First-principles data

La2ZnGe3 (lanthanum zinc germanide) in Fmmm, orthorhombic was studied in r2SCAN meta-GGA, where its per-atom electron population of the occupied Ge(4s) states equals 1.3, its occupied Ge 4s band centre relative to EF equals -9.17 eV, its per-atom electron population of the occupied Ge(4p) states equals 2.9 and its occupied Ge 4p band centre relative to EF equals -3.25 eV.
Na3Cl (sodium chloride) in P4/mmm, tetragonal was studied in r²SCAN+rVV10, where its per-atom electron population of the occupied Cl(3p) states equals 5.8 and its occupied Cl 3p band centre relative to EF equals -5.73 eV.
Within r²SCAN+rVV10, SrSnSb2 in I4/mcm is found to have a per-atom electron population of the occupied Sn(5s) states of 1.5, an occupied Sn 5s band centre relative to EF of -7.64 eV, a per-atom electron population of the occupied Sn(5p) states of 2.4, a per-atom electron population of the occupied Sb(5s) states of 1.7, an occupied Sb 5s band centre relative to EF of -8.86 eV and a per-atom electron population of the occupied Sb(5p) states of 3.9.
Within r²SCAN+U, La2NiPdO6 (lanthanum nickel palladium oxide) in R-3, rhombohedral is found to have a per-atom electron population of the occupied Pd(4d) states of 7.9, a VBM-referenced center of mass of the occupied Pd 4d partial DOS of -3.60 eV, a per-atom electron population of the occupied O(2p) states of 4.9 and a VBM-referenced center of mass of the occupied O 2p partial DOS of -2.48 eV.